Crystal & Case & Theory & Remark & Reactive adsorption energy from the gas (negative if exothermic) [eV] \\
\hline
CO adsorbed on hydroxylated bixbyite In2O3(111), with 3.4 bridging OH per nm² & coverage 0.56 per nm², reacted: CHO2 (with OH from the surface, on In) & HSE06-D3//r2SCAN+rVV10 & not checked against measurements; other products may be lower & -0.64 \\
trisilylamine adsorbed on bare anatase TiO2(101) & coverage 0.86 per nm², reacted: split into Si3NH8 (on O) and H (on O), 1 Si-H bond opened & rev-vdW-DF2//r2SCAN+rVV10 & not checked against measurements; electrons probably enter the slab's conduction band, so it's sensitive to the cell and method; other products may be lower & -1.31 \\
InMe3 adsorbed on bare Pd(111) & coverage 0.95 per nm², reacted: split into InCH3 (on Pd) and 2 × CH3 (on Pd), 2 In-C bonds opened & vdW-DF2 & the same calculation in r2SCAN+rVV10 missed its lab check & -2.47 \\
SiHCl3 adsorbed on fluorinated wurtzite ZnO(10-10), with 11.9 F per nm² & coverage 0.75 per nm², reacted: split into SiHCl2 (on O) and Cl (on Zn), 1 Si-Cl bond opened & r2SCAN+rVV10 & not checked against measurements; the surface is metastable, as it has a lower form; other products may be lower & -1.78 \\
Br2 adsorbed on bare RuAl(110) & coverage 1.00 per nm², reacted: split into 2 × Br (on Ru), 1 Br-Br bond opened & vdW-DF2 & the same calculation in r2SCAN+rVV10 missed its lab check & -3.64 \\
Ru(EtCp)2 adsorbed on bare Ta(110) & coverage 0.81 per nm², reacted: split into RuC14H17 (on Ta) and H (on Ta), 3 Ru-C and 1 C-H bonds opened & rev-vdW-DF2 & the same calculation in r2SCAN+rVV10 missed its lab check; other products may be lower & -3.80 \\
hydroxylated monoclinic HfO2(-111) (2.3 terminal OH and 2.3 bridging OH per nm²) with adsorbed SiI4 & coverage 0.76 per nm², reacted: split into SiI3 (on Hf and O) and I (on Hf), 1 I-Si bond opened & r2SCAN+rVV10 & not checked against measurements; other products may be lower & -2.65 \\
Si2H6/Si(100)-(2×1)-F (one F bonded to each dimer atom) & coverage 0.85 per nm², reacted: split into SiH4 (unbound) and SiH2F (with F from the surface, on Si), 1 Si-Si and 1 Si-H bonds opened and 1 Si-H bond formed & RPBE-D3//r2SCAN+rVV10 & not checked against measurements; other products may be lower & -0.65 \\